Computed values

r2SCAN molecular dynamics gives the recoil ejection of F from the surface of fluorinated α-Al2O3(0001), with 15.3 bridging F per nm² (single recoil event of 9.357 eV, outermost F knocked outward at 0° to the surface normal, 2 F-Al bonds to the substrate, 1.37 nm² supercell at 0 K) a magnetization integrated over the atomic spheres of the F at 5.65 fs of 0.00 μ_B, a magnetization integrated over the atomic spheres of the F at 11.98 fs of 0.00 μ_B, a magnetization integrated over the atomic spheres of the F at 18.1 fs of 0.00 μ_B, a magnetization integrated over the atomic spheres of the F at 26.81 fs of 0.00 μ_B, a magnetization integrated over the atomic spheres of the F at 37.33 fs of 0.28 μ_B and a magnetization integrated over the atomic spheres of the F at 49.78 fs of 0.41 μ_B.
r2SCAN molecular dynamics gives the recoil ejection of F from the surface of F/W(110) at a coverage of 4.7 atoms/nm² (single recoil event of 5.708 eV, outermost F knocked outward at 0° to the surface normal, 2 F-W bonds to the substrate, 0.85 nm² supercell at 0 K) (remark: may be off, as the trajectory didn't conserve energy well) a magnetization integrated over the atomic spheres of the F at 7.31 fs of 0.00 μ_B, a magnetization integrated over the atomic spheres of the F at 15.82 fs of 0.00 μ_B, a magnetization integrated over the atomic spheres of the F at 24.42 fs of 0.00 μ_B, a magnetization integrated over the atomic spheres of the F at 37.1 fs of 0.00 μ_B, a magnetization integrated over the atomic spheres of the F at 52.54 fs of 0.45 μ_B and a magnetization integrated over the atomic spheres of the F at 67.38 fs of 0.49 μ_B.
r2SCAN molecular dynamics predicts that the recoil ejection of F from the surface of F/Cu(111) at a coverage of 4.6 atoms/nm² (single recoil event of 4.279 eV, outermost F knocked outward at 0° to the surface normal, 3 F-Cu bonds to the substrate, 0.66 nm² supercell at 0 K) (remark: the fragment may still share charge with the slab where its flight was stopped) has a magnetization integrated over the atomic spheres of the F at 8.35 fs of 0.00 μ_B, a magnetization integrated over the atomic spheres of the F at 18.13 fs of 0.00 μ_B, a magnetization integrated over the atomic spheres of the F at 28.1 fs of 0.00 μ_B and a magnetization integrated over the atomic spheres of the F at 42.79 fs of 0.42 μ_B.
r2SCAN molecular dynamics predicts that the recoil ejection of F from the surface of initially bare α-quartz SiO2(0001), closed by siloxane bridges, then modified (added HF: 0.7 per nm²) (single recoil event of 8.162 eV, outermost F knocked outward at 0° to the surface normal, 1 F-Si bond to the substrate, 1.44 nm² supercell at 0 K) has a magnetization integrated over the atomic spheres of the F at 6.22 fs of 0.00 μ_B, a magnetization integrated over the atomic spheres of the F at 13.91 fs of 0.00 μ_B, a magnetization integrated over the atomic spheres of the F at 22.9 fs of 0.41 μ_B, a magnetization integrated over the atomic spheres of the F at 34.9 fs of 0.59 μ_B and a magnetization integrated over the atomic spheres of the F at 51.4 fs of 0.59 μ_B.
r2SCAN molecular dynamics gives the recoil ejection of F from the surface of HF-modified H:Si(100)-(2×1) (1.7 added HF/nm², originally one H per dimer atom) (individual trajectory of fluorine recoiling perpendicularly outward from 0.13 Å below the slab's highest atom, initial kinetic energy 7.781 eV, 1 F–Si bond to the surface, 0 K, 1.18 nm² cell) a magnetization integrated over the atomic spheres of the F at 6.26 fs of 0.00 μ_B, a magnetization integrated over the atomic spheres of the F at 13.45 fs of 0.00 μ_B, a magnetization integrated over the atomic spheres of the F at 20.51 fs of 0.00 μ_B, a magnetization integrated over the atomic spheres of the F at 31.01 fs of 0.00 μ_B, a magnetization integrated over the atomic spheres of the F at 43.01 fs of 0.45 μ_B and a magnetization integrated over the atomic spheres of the F at 58.01 fs of 0.50 μ_B.